Computed values

Task: estimate the r2SCAN with half a core hole result for the O atom (of those within 4 Å) whose 1s level changes most at an O vacancy (charge 0) in amorphous In-Zn oxide (In:Zn = 1:3) (remark: such values missed their lab check; a learned potential made the glass; most sites may ionize in a larger cell; some sites aren't minima in HSE06; some sites include a lasting rearrangement of the glass).
Answer: ⟨E_onset⟩ of the O K edge (mean of 27 sites, σ_abs = 0.25 Mb, broadening 1 eV, aligned to exp. ZnO peak) 531.35 eV, 27-site minimum of the O K-shell photoabsorption threshold Eth (0.25 Mb crossing, 1 eV smearing, calibrated to the experimental ZnO peak position) 530.61 eV, maximum O K-edge absorption onset over 27 sites (cross-section threshold 0.25 Mb, 1 eV broadening, calibrated to the measured ZnO peak) 532.31 eV, SD (1σ) of the O K-edge XANES onset energy over 27 sites 0.41 eV, mean O K-edge absorption threshold energy over the 3 sites coordinated to 2 In and 2 Zn (defined at 0.25 Mb, 1 eV broadening, energy axis calibrated on the measured ZnO peak) 531.38 eV and mean O K-edge absorption threshold energy over the 4 sites coordinated to 3 In and 1 Zn (defined at 0.25 Mb, 1 eV broadening, energy axis calibrated on the measured ZnO peak) 530.97 eV